DFT results

When Hf3O8Zr in P2/m is calculated with DFT-PBEsol, the mean electron mass is 0.88 electron masses.
When PtS8Sn3 in R-3m is calculated with vdW-DF (remark: doubtful), the mean electron mass is 0.56 electron masses.
When HfTiS4 in P-3m1 (+2.4% uniaxial strain along [0001], other dimensions held) is calculated with optB88-vdW, the mean electron mass is 0.79 electron masses.
We ran DFT-PBEsol on anatase (O2Ti) ((110) plane strained biaxially by +1%, remaining dimensions unchanged) and found that its mean electron mass is 0.58 electron masses. In the lab, unstrained O2Ti (anatase, I41/amd) shows an electron mass of 1 m_e (single crystal).